Th(NO3)2(OH)2·2H2O in C2/c by r2SCAN+rVV10 → Th 6d electron count per atom (filled states) 1.3, band center ε_6d − E_VBM of occupied Th states -2.99 eV, Th 5f electron count per atom (filled states) 0.5, band center ε_5f − E_VBM of occupied Th states -1.65 eV, N 2p electron count per atom (filled states) 1.8, band center ε_2p − E_VBM of occupied N states -7.52 eV
Y3Ni3Ga8 in C2/m by r2SCAN → Ga 4p electron count per atom (filled states) 2.2, centre of gravity of the occupied Ga 4p states with respect to the Fermi energy -3.43 eV
AgBi6O4(PO4)4 in P-1 by r2SCAN → Ag 4d electron count per atom (filled states) 9.4, band center ε_4d − E_VBM of occupied Ag states -2.58 eV, Bi 6s electron count per atom (filled states) 1.8, band center ε_6s − E_VBM of occupied Bi states -8.06 eV, Bi 6p electron count per atom (filled states) 1.3, band center ε_6p − E_VBM of occupied Bi states -3.84 eV
BaPb3Te4 in Cmmm by r2SCAN+rVV10 → Ba 5p electron count per atom (filled states) 6.0, band center ε_5p − E_VBM of occupied Ba states -12.80 eV, Pb 6s electron count per atom (filled states) 2.0, band center ε_6s − E_VBM of occupied Pb states -7.25 eV, Pb 6p electron count per atom (filled states) 1.8, Te 5s electron count per atom (filled states) 1.8
Sr2MnRh3Sb4 in P-4m2 by r2SCAN → Mn 3d electron count per atom (filled states) 5.5, centre of gravity of the occupied Mn 3d states with respect to the Fermi energy -3.41 eV, Rh 4d electron count per atom (filled states) 8.6, centre of gravity of the occupied Rh 4d states with respect to the Fermi energy -2.39 eV, Sb 5s electron count per atom (filled states) 1.6, centre of gravity of the occupied Sb 5s states with respect to the Fermi energy -9.95 eV
Rb4Ac3PuO8 in R-3m by r2SCAN+U → Pu 6d electron count per atom (filled states) 1.2, band center ε_6d − E_VBM of occupied Pu states -3.51 eV, Pu 5f electron count per atom (filled states) 5.2, band center ε_5f − E_VBM of occupied Pu states -0.56 eV, O 2p electron count per atom (filled states) 4.9, band center ε_2p − E_VBM of occupied O states -3.10 eV
Ba2CuAu2 in C2/m by r2SCAN → Ba 5p electron count per atom (filled states) 6.0, centre of gravity of the occupied Ba 5p states with respect to the Fermi energy -14.11 eV, Cu 3d electron count per atom (filled states) 9.9, centre of gravity of the occupied Cu 3d states with respect to the Fermi energy -2.59 eV, Au 5d electron count per atom (filled states) 9.8, centre of gravity of the occupied Au 5d states with respect to the Fermi energy -4.64 eV
LaY2Co6 in P6/mmm by r2SCAN → La 5d electron count per atom (filled states) 2.5, centre of gravity of the occupied La 5d states with respect to the Fermi energy -2.34 eV, La 4f electron count per atom (filled states) 0.2, centre of gravity of the occupied La 4f states with respect to the Fermi energy -1.71 eV, Y 4d electron count per atom (filled states) 2.1, centre of gravity of the occupied Y 4d states with respect to the Fermi energy -2.24 eV
CuSb2F8 in C2/m by r2SCAN+U+rVV10 → Cu 3d electron count per atom (filled states) 9.1, band center ε_3d − E_VBM of occupied Cu states -3.47 eV, Sb 5s electron count per atom (filled states) 1.7, band center ε_5s − E_VBM of occupied Sb states -5.22 eV, Sb 5p electron count per atom (filled states) 1.1, band center ε_5p − E_VBM of occupied Sb states -4.22 eV
C13H16Cl3NO7 in P-1 by r2SCAN+rVV10 → C 2p electron count per atom (filled states) 2.5, band center ε_2p − E_VBM of occupied C states -4.72 eV, H 1s electron count per atom (filled states) 0.6, band center ε_1s − E_VBM of occupied H states -4.53 eV, O 2p electron count per atom (filled states) 4.5, band center ε_2p − E_VBM of occupied O states -3.18 eV
Ca8Bi5P in I-4 by r2SCAN+rVV10 → Bi 6s electron count per atom (filled states) 1.8, centre of gravity of the occupied Bi 6s states with respect to the Fermi energy -10.05 eV, Bi 6p electron count per atom (filled states) 4.7, centre of gravity of the occupied Bi 6p states with respect to the Fermi energy -1.42 eV, P 3p electron count per atom (filled states) 4.9, centre of gravity of the occupied P 3p states with respect to the Fermi energy -1.55 eV
Co21Ga2B6 in Fm-3m by r2SCAN → Co 3d electron count per atom (filled states) 7.8, centre of gravity of the occupied Co 3d states with respect to the Fermi energy -2.48 eV, Ga 4s electron count per atom (filled states) 1.2, centre of gravity of the occupied Ga 4s states with respect to the Fermi energy -7.56 eV, Ga 4p electron count per atom (filled states) 2.6, centre of gravity of the occupied Ga 4p states with respect to the Fermi energy -4.01 eV
NiCu5 in Amm2 by r2SCAN → Ni 3d electron count per atom (filled states) 9.0, centre of gravity of the occupied Ni 3d states with respect to the Fermi energy -1.41 eV, Cu 3d electron count per atom (filled states) 9.8, centre of gravity of the occupied Cu 3d states with respect to the Fermi energy -3.00 eV
Y3Pd2In4 in P-6 by r2SCAN → In 5p electron count per atom (filled states) 2.2, centre of gravity of the occupied In 5p states with respect to the Fermi energy -2.52 eV
FrTl5Cl6 in C2/m by r2SCAN+rVV10 → Tl 6s electron count per atom (filled states) 1.9, band center ε_6s − E_VBM of occupied Tl states -3.44 eV, Tl 6p electron count per atom (filled states) 0.8, Cl 3p electron count per atom (filled states) 5.5, band center ε_3p − E_VBM of occupied Cl states -1.96 eV
Sc5Fe2Ag in I4/mcm by r2SCAN → Sc 3d electron count per atom (filled states) 1.9, centre of gravity of the occupied Sc 3d states with respect to the Fermi energy -1.38 eV, Fe 3d electron count per atom (filled states) 6.8, centre of gravity of the occupied Fe 3d states with respect to the Fermi energy -2.42 eV, Ag 4d electron count per atom (filled states) 9.7, centre of gravity of the occupied Ag 4d states with respect to the Fermi energy -5.29 eV
Gd5Bi3 in P63/mcm by r2SCAN+rVV10 → Gd 5d electron count per atom (filled states) 2.2, centre of gravity of the occupied Gd 5d states with respect to the Fermi energy -2.05 eV, Gd 4f electron count per atom (filled states) 7.0, centre of gravity of the occupied Gd 4f states with respect to the Fermi energy -5.97 eV, Bi 6s electron count per atom (filled states) 1.6, centre of gravity of the occupied Bi 6s states with respect to the Fermi energy -11.45 eV
CdNiRhF6 in P-31c by r2SCAN+U → F 2p electron count per atom (filled states) 5.7, band center ε_2p − E_VBM of occupied F states -5.57 eV
ThAs8O18 in C2/c by r2SCAN → Th 6d electron count per atom (filled states) 1.3, band center ε_6d − E_VBM of occupied Th states -3.74 eV, Th 5f electron count per atom (filled states) 0.6, band center ε_5f − E_VBM of occupied Th states -2.27 eV, As 4s electron count per atom (filled states) 1.0, band center ε_4s − E_VBM of occupied As states -7.41 eV
Rh2ZrSn in Pmmn by r2SCAN → Rh 4d electron count per atom (filled states) 8.4, centre of gravity of the occupied Rh 4d states with respect to the Fermi energy -2.89 eV, Zr 4d electron count per atom (filled states) 2.9, centre of gravity of the occupied Zr 4d states with respect to the Fermi energy -3.15 eV, Sn 5s electron count per atom (filled states) 1.3, centre of gravity of the occupied Sn 5s states with respect to the Fermi energy -8.77 eV
Rb2ZrCl4F2 in C2/m by r2SCAN+rVV10 → F 2p electron count per atom (filled states) 5.6, band center ε_2p − E_VBM of occupied F states -2.88 eV
Ni5SbAs in P4/mmm by r2SCAN → As 4s electron count per atom (filled states) 1.6, centre of gravity of the occupied As 4s states with respect to the Fermi energy -13.02 eV, As 4p electron count per atom (filled states) 3.9, centre of gravity of the occupied As 4p states with respect to the Fermi energy -5.43 eV
C14H10Br2N2 in P21/c by r2SCAN+rVV10 → Br 4p electron count per atom (filled states) 5.0, band center ε_4p − E_VBM of occupied Br states -2.61 eV
Ag3CoCl2F6 in P-1 by r2SCAN+U → F 2p electron count per atom (filled states) 5.7, band center ε_2p − E_VBM of occupied F states -3.58 eV
TaS4At in P-1 by r2SCAN+rVV10 → Ta 5d electron count per atom (filled states) 3.8, S 3p electron count per atom (filled states) 4.2, centre of gravity of the occupied S 3p states with respect to the Fermi energy -4.39 eV, At 6p electron count per atom (filled states) 5.0, centre of gravity of the occupied At 6p states with respect to the Fermi energy -2.27 eV
Y3MgIr2PdZn2 in Amm2 by r2SCAN → Zn 3d electron count per atom (filled states) 10, centre of gravity of the occupied Zn 3d states with respect to the Fermi energy -7.31 eV
KGeVTe3 in P21/m by r2SCAN+rVV10 → K 3p electron count per atom (filled states) 6.0, band center ε_3p − E_VBM of occupied K states -14.86 eV, Ge 4s electron count per atom (filled states) 1.6, band center ε_4s − E_VBM of occupied Ge states -7.98 eV, Ge 4p electron count per atom (filled states) 2.4, V 3d electron count per atom (filled states) 3.8
Ca3ZnIn3Ge2 in P-62m by r2SCAN → Zn 3d electron count per atom (filled states) 10, centre of gravity of the occupied Zn 3d states with respect to the Fermi energy -7.77 eV, In 5s electron count per atom (filled states) 1.3, centre of gravity of the occupied In 5s states with respect to the Fermi energy -5.80 eV, In 5p electron count per atom (filled states) 2.5, centre of gravity of the occupied In 5p states with respect to the Fermi energy -3.20 eV
BaZnAlF7 in P21/c by r2SCAN → F 2p electron count per atom (filled states) 5.8, band center ε_2p − E_VBM of occupied F states -2.40 eV
Ba12IrPd6 in R-3 by r2SCAN → Ba 5p electron count per atom (filled states) 6.0, centre of gravity of the occupied Ba 5p states with respect to the Fermi energy -14.08 eV, Ir 5d electron count per atom (filled states) 8.9, centre of gravity of the occupied Ir 5d states with respect to the Fermi energy -1.92 eV, Pd 4d electron count per atom (filled states) 9.7, centre of gravity of the occupied Pd 4d states with respect to the Fermi energy -2.63 eV
sulvanite Cu3NbTe4 in P-43m by r2SCAN+rVV10 → Te 5p electron count per atom (filled states) 4.4, band center ε_5p − E_VBM of occupied Te states -2.94 eV
Hf2C in Pnma by r2SCAN → Hf 5d electron count per atom (filled states) 2.9, centre of gravity of the occupied Hf 5d states with respect to the Fermi energy -2.27 eV, C 2p electron count per atom (filled states) 3.4, centre of gravity of the occupied C 2p states with respect to the Fermi energy -3.44 eV